Zn4PdPt5(1 0 1) slab [P4/mmm, No. 123], 11.1 Å thick film
functional: HISS
E_vac − EF: 4.47 eV

Ti2CF2, neutral missing titanium atom (VTi) in a sheet, 45-site supercell
functional: r2SCAN+D3(BJ)-ATM
remark: doubtful
E_vac − EF: 5.23 eV

Ti2ZnN [Cmcm], (001) surface, 8.3 Å film
functional: rVV10
E_vac − EF: 4.08 eV

CuAg5(11-20) slab [P-3m1, No. 164], 8.5 Å thick film
functional: HSE12s
remark: doubtful
E_vac − EF: 4.05 eV

SnNi2Ti2(1 0 0) slab [P42/mnm, No. 136], 6.7 Å thick film
functional: DFT-PBEsol
E_vac − EF: 3.99 eV

BiAu3Mg2(1 1 0) slab [P4/mmm, No. 123], 7.1 Å thick film
functional: HSE12s
remark: doubtful
E_vac − EF: 4.09 eV

Ni2SeTe2(0 0 1) slab [P-1, No. 2], 19.9 Å thick film
functional: r2SCAN+rVV10
E_vac − EF: 4.81 eV

SnZrSe4, scandium replacing zirconium (ScZr) in a sheet, substituted fraction x = 1/4
functional: TASK
E_vac − EF: 6.56 eV

Ru4Rh [P-3m1], (10-11) surface, 9.3 Å film
functional: DFT-HSE06
E_vac − EF: 4.68 eV

Pt2Co(1 1 0) slab [I4/mmm, No. 139], 3.8 Å thick film
functional: DFT-HSE06
E_vac − EF: 5.20 eV

NiPt2(1 0 0) slab [I4/mmm, No. 139], 5.4 Å thick film
functional: N12
E_vac − EF: 5.02 eV

Cu5Ag(0 1 0) slab [Cmmm, No. 65], 10.9 Å thick film
functional: DFT (LDA)
E_vac − EF: 4.96 eV

AlHf4P(1 0 0) slab [I422, No. 97], 6.5 Å thick film
functional: MS1
E_vac − EF: 3.10 eV

TiKS2(11-20) slab [R3m, No. 160], 5.3 Å thick film
functional: TM
E_vac − EF: 2.98 eV

GeSb2Se2Te2(10-11) slab [R-3m, No. 166], 7.1 Å thick film
functional: DFT-r2SCAN
E_vac − EF: 4.62 eV

Ni2AgSi [P4/mmm], (110) surface, 9.7 Å film
functional: DFT-PBEsol
E_vac − EF: 4.72 eV